{"formula": "TiCoRh2", "sg": "P4/mmm", "xc": "r2SCAN", "calculated Eg [eV]": 0.00}
{"formula": "Rb3Mg3CH3Br8", "sg": "Ama2", "case": "start: r²SCAN", "xc": "G0W0 from r2SCAN", "smallest vertical quasi-particle gap at the G₀W₀ level with an r²SCAN reference [eV]": 6.33, "minimum direct gap minus fundamental gap from G0W0 on top of r2SCAN [eV]": 0.00}
{"formula": "orthorhombic silver aluminate", "xc": "HSE06 (on a learned potential's structures, which DFT didn't relax again where its forces were small, with any size correction from that potential's own relaxations, and in HSE06's lattice)", "remark": "here with no correction for the supercell's size", "HSE06 migration energy for three-dimensional vacancy-mediated O diffusion [eV]": 1.74}
{"formula": "NbGaSi", "sg": "Cmcm", "xc": "r2SCAN", "mass per unit volume [g/cm3]": 6.85, "signed distance to the hull of all other phases (positive above) [meV/atom]": -4, "atomisation energy per atom [eV/atom]": 5.13, "N(EF) [per eV per atom]": 0.22}